Formula & Symmetry & System & Functional & Remark & Result & experiment \\
\hline
rutile SnO$_{2}$ & - & - & r²SCAN & - & elastic stiffness c44 99.99 GPa; ν$_{H}$ 0.295; longitudinal sound speed in the polycrystalline material 7.032 km s⁻¹; transverse elastic wave velocity in the polycrystal 3.793 km s⁻¹; Debye temperature Θ$_{D}$ from the average sound velocity 548.5 K & C44 = 103.1 GPa (cassiterite (rutile structure), 298 K), Poisson's ratio = 0.294 (rutile, 298 K, Hill average from single-crystal constants, ultrasonic pulse), longitudinal speed of sound = 6.95 km/s (cassiterite), transverse speed of sound = 3.75 km/s (rutile, polycrystal), Debye temperature = 554.8 K (rutile, 298 K, from elastic constants, Hill average of measured single-crystal constants) \\
In$_{2}$GaAlSb$_{2}$As$_{2}$ & Cm & 4:4 superlattice & r²SCAN & - & volumetric mass density 5.197 g/cm^3; average distance from each atom to its closest neighbor 2.584 Å; a 14.37 Å; b lattice parameter 4.337 Å; c-axis lattice parameter 14.99 Å; conventional unit-cell parameter β 100.2 ° & - \\
Hf$_{3}$Zr$_{3}$Ru$_{4}$Ir$_{2}$ & Pmma & 2:2 superlattice & HSE & - & calculated band gap E$_{g}$ 0.0 eV & - \\
ZrTiGe$_{2}$O$_{8}$ & I$\bar{4}$m2 & 1:1 superlattice & WC & doubtful: it includes the strain energy of another functional's geometry & enthalpy of formation -2.4 eV per atom & - \\
Cu$_2$RhCoTi$_2$ & Amm2 & 1 + 1 superlattice & SevenNet-0 (machine-learned potential) & doubtful: it relaxed to a cell whose proportions differ from the given one's by over 8% & Debye temperature Θ$_{D}$ from the average sound velocity 308.5 K & - \\
CsScCdS$_{3}$ & Cmcm & - & AM05 & - & calculated band gap E$_{g}$ 2.0 eV & - \\
Mn$_{3}$Fe$_{3}$Ge$_{2}$ & Pmmm & 1:1 superlattice & PET-OMat-S (machine-learned potential) & - & bulk elastic modulus 196 GPa & - \\
BSi$_{2}$As & I$\bar{4}$2d & - & PET-MAD-S 1.6 (machine-learned potential) & - & enthalpy of formation -0.1 eV per atom & - \\
Zr$_{2}$SiGe & Pmc2$_{1}$ & 1:1 superlattice & SCAN & - & DOS near E$_{F}$ (about ±0.4 eV) 0.288 states/eV per atom & - \\
NbMoC$_{2}$ & P6$_{3}$/mmc & - & GGA-PBEsol & - & enthalpy of formation -0.1 eV per atom & - \\
NaCaSb & F$\bar{4}$3m & - & WC & - & average electron effective mass 0.54 mₑ & - \\
Pb$_{2}$SeS & P4/nmm & 2:2 superlattice & PET-MAD-S 1.6 (machine-learned potential) & - & volume 28 Å3/atom & - \\
Pb2Bi2S5 & - & sheet, two layers, parallel, S over a deeper S & DFT-LDA & - & calculated minimum direct energy gap 0.735 eV & - \\
HfFeZn4 & F-43m & - & r²SCAN & - & bulk elastic modulus 145 GPa & - \\
HfAuGeSi & P4/nmm & - & GGA-PBEsol & - & volume 17 Å3/atom & - \\
fluorite CeO$_{2}$ & - & - & r²SCAN & - & bulk elastic modulus 192 GPa & bulk modulus = 230 GPa (fluorite, pressure derivative 4, diamond anvil cell compression) \\
TaNbPd6 & P21/m & 2 + 2 superlattice & SOGGA & - & calculated band gap E$_{g}$ 0.0 eV & - \\
Zn$_{2}$TeSe & I$\bar{4}$2d & - & r²SCAN & - & enthalpy of formation -0.7 eV per atom & - \\
Fe$_{3}$AlGe$_{2}$ & P4/mmm & - & TASK & - & DOS near E$_{F}$ (about ±0.4 eV) 0.644 states/eV per atom & - \\
LuScMn2Ru2Si2Ge2 & P2 & 2 + 2 superlattice & r²SCAN & - & volume 16 Å3/atom & - \\
AuCuCoSn & Pmmm & - & r²SCAN & - & enthalpy of formation 0.2 eV per atom & - \\
HfTiI$_{5}$Br & Amm2 & 2:2 superlattice & DFT-LDA & doubtful: the k-mesh, or the interpolation on it, may be too coarse & net magnetic moment μ 0.1 μB/atom & - \\
L12 TiCo$_{3}$ & Pm$\bar{3}$m & - & r²SCAN+rVV10 & doubtful & DOS near E$_{F}$ (about ±0.4 eV) 0.742 states/eV per atom; spin polarisation near the Fermi level -89.94 %; highest spin magnetic moment among all atomic sites 1.272 Bohr magnetons & - \\
YAgO$_{2}$ & P6$_{3}$/mmc & - & HSE & - & calculated band gap E$_{g}$ 3.9 eV & - \\